Computed values

* PbCu₂PtO₄ in No. 107: r2SCAN+U magnetic moment per atom 0.00 μB per atom
* monoclinic silver orthovanadate: DFT-r2SCAN density 6.30 g/cc, formation energy ΔEcp relative to the most competing phases -49 meV per atom, cohesive energy 4.34 eV atom⁻¹
* SrPb₂SnTeSe₂S in No. 47: r2SCAN+rVV10 volume per atom 29.7 Å³/atom
* ZnScO in No. 147: DFT-r2SCAN (remark: the magnetic order is undecided) magnetic moment per atom 0.02 μB per atom